clean (0001) face of Al2O3 in the alpha phase, F atom (in C5HF6O2; bonded to C; one of 6 alike) of reacted hexafluoroacetylacetone (enol) (split into C5HF6O2 (on Al) and H (on O)), surface coverage 0.73 nm⁻² | r²SCAN ΔSCF on r²SCAN+rVV10 geometries (remark: its lab check passed, but had no case like this; other products may be lower) | core-level F 1s binding energy (from the vacuum level of the adsorbate-free surface, calibrated to one measured line): 693.80 eV
clean (111) surface of copper in comparison with amorphous Ta2O5 bearing 4.7 OH per square nanometer, initial uptake of tetrakis(tert-butoxo)hafnium with no inhibitor, P_prec = 10 Pa | transition-state theory on optB88-vdW//r²SCAN+rVV10 (no better than guessing on published processes) (remark: r2SCAN+rVV10 missed its lab check on sticking probabilities; first steps on ideal surfaces, not a film's selectivity; one patch of a glass that a learned potential made; the slab has a lower form; this approach missed its lab check on selectivity; uptake on Ta2O5 may be too high) | log10 of the uptake rate on Cu(111) over that on Ta2O5 (150 °C): -0.5
gaseous RuMeCl⁺, quartet, cation of: chloro(methyl)ruthenium | ωB97X-D3(BJ) | Ru-C distance: 1.990 Å | Ru-Cl distance: 2.121 Å | C-Ru-Cl angle: 102 degrees
reaction 1/2 Ru(s) + RuOF4(g) → 1/2 RuO2(s) + RuF4(g) | RPBE//rev-vdW-DF2 (remark: this method missed its lab check, putting depositions too far uphill) | electronic reaction energy: 0.09 eV | reaction free energy with each gas at 1 bar (200 °C): -0.01 eV | reaction free energy with each gas at 1 bar (300 °C): -0.03 eV | reaction free energy with each gas at 1 bar (400 °C): -0.05 eV
amorphous InGaZnO4 of low density (5.53 g/cm³), 12 non-hydroxyl O atoms (those within 4 Å of the defect) at interstitial H (charge +1; as a hydroxyl; nearest metals In at 2.6 Å, Zn at 2.7 Å, In at 2.8 Å, Ga at 3.0 Å and In at 3.1 Å) | r2SCAN (remark: not checked against measurements; a learned potential made the glass; without the cell's charged background, about 0.2 eV higher per unit of positive charge) | mean initial-state O 1s binding-energy shift (relative to the same atoms without the defect): 0.10 eV
Ir(211) with adsorbed CH3CH | rev-vdW-DF2 | net Bader charge on the adsorbate: -0.15 e | work function change on adsorption (one adsorbate per 1.09 nm²): -0.37 eV | highest harmonic wavenumber of the adsorbate: 3012 cm-1
substitutional Al at the Si site 4.4 Å below the Co/Si-terminated CoSi(100) surface | rev-vdW-DF2 (remark: this method missed its lab check on pure metals; the clean slab may be magnetic) | substitution energy (Al taken from solid Al, Si returned to solid Si): 0.04 eV
In-Ga-Zn oxide (amorphous, 1:3:2 metal atomic ratio), Zn atom (neighbours O at 1.89, 1.94 and 1.99 Å; H at 1.68 Å; nearest metal Ga at 3.16 Å; 1.68 Å from the defect) at an O vacancy holding one H (charge 0; as H on metal; the missing O was bonded to 2 Ga and 1 Zn; nearest metals Ga at 1.6 Å, Ga at 1.9 Å, Zn at 2.2 Å, Ga at 3.2 Å and Ga at 3.3 Å) | r2SCAN (remark: not checked against measurements; a learned potential made the glass; the isotropic part lacks core polarization; this form is never the stable one in HSE06) | isotropic ⁶⁷Zn hyperfine coupling: 76.9 MHz | principal ⁶⁷Zn hyperfine value (smallest in size): 69.6 MHz | principal ⁶⁷Zn hyperfine value (middle in size): 71.5 MHz | principal ⁶⁷Zn hyperfine value (largest in size): 89.5 MHz
gaseous LaCl3(AsH3), name: (arsine)trichlorolanthanum | CCSD(T)//ωB97X-D3(BJ) (remark: not checked against measurements) | vertical ionization energy: 10.85 eV | adiabatic ionization energy: 9.27 eV | vertical electron affinity: 0.60 eV | adiabatic electron affinity: 1.13 eV | anion vertical detachment energy: 1.44 eV
bare Cu(111), tetrakis(tert-butoxo)hafnium adsorbed on a full inhibitor layer of 3-hexyne (bound by hexyne → C6H9* + ½ H2; 2.7 per nm²), less one molecule per cell,, 1.48 nm² cell | r²SCAN+rVV10 (remark: not checked against measurements) | molecular adsorption energy (negative if bound): -1.05 eV
bare, unpassivated (110) RuAl, surface Ru atom (bonded to 6 Al and 4 Ru, and to O of the adsorbate; level with the adsorbate-free surface's top heavy atom; one of 2 alike) beside intact adsorbed OH, surface coverage 1.00 nm⁻² | r²SCAN ΔSCF on r²SCAN+rVV10 geometries (remark: its lab check passed, but had no case like this) | core-level Ru 3d5/2 binding-energy shift (relative to the substrate's own line): -0.01 eV | initial-state part of the Ru 3d5/2 shift (relative to the substrate's own line): 0.15 eV | final-state (screening) part of the Ru 3d5/2 shift (relative to the substrate's own line): -0.16 eV
elementary step CHCHCCCHO* + * → CCCHO* + C2H2* on Mo(321) | harmonic transition-state theory on r²SCAN+rVV10//rev-vdW-DF2 (remark: the same calculation in rev-vdW-DF2 missed its lab check on barriers) | log10 of the forward rate constant in s⁻¹ (200 °C): 7.8 | log10 of the forward rate constant in s⁻¹ (300 °C): 8.7 | log10 of the forward rate constant in s⁻¹ (400 °C): 9.4 | log10 of the backward rate constant in s⁻¹ (300 °C, per site at unit coverages): 1.0
the gas-phase dissociative ionization e⁻ + SiCl(OSiH3) → Si(OSiH3) + Cl⁺ + 2 e⁻ | r²SCAN-D4//ωB97X-D3(BJ) (remark: not checked against measurements) | thermochemical threshold energy at 0 K: 17.67 eV
amorphous HfO2 bearing 6.7 OH groups per square nanometer, surface Hf atom (bonded to 6 O, and to F of the adsorbate; 3.1 Å below the adsorbate-free surface's top heavy atom) beside reacted ClF3 (split into ClF (with no bond to the surface) and 2 × F (on Hf)), surface coverage 0.84 nm⁻² | HSE06 ΔSCF on r²SCAN+rVV10 geometries (remark: its lab check passed, but had no case like this; one small patch, and a learned potential made the glass; other products may be lower; less sure for a transition metal in a compound) | core-level Hf 4f7/2 binding-energy shift (relative to the substrate's own line): 0.28 eV
clean (110) facet of W, reaction MoCp2H2 → MoH(C5H5)2* + H* (MoCp2H2 = bis(cyclopentadienyl)dihydridomolybdenum) at a full inhibitor layer of acetylacetone (enol) (bound by Hacac → C5H7O2* + ½ H2; 2.7 per nm²), less one molecule per cell,, 1.48 nm² periodic slab model | r²SCAN+rVV10 (remark: an unconfirmed saddle) | reacting Mo-H distance at the transition state: 2.22 Å | reacting H-W distance at the transition state: 1.88 Å
wurtzite AlN with Sc on 41.7% of the cation sites, (0001) film at -3% biaxial strain, one quasi-random Al28Sc20N48 cell, single domain | r²SCAN+rVV10 (remark: not checked against measurements) | elastic constant C11: 318 GPa | elastic constant C12: 164 GPa | elastic constant C13: 142 GPa | elastic constant C33: 259 GPa | elastic constant C44: 76 GPa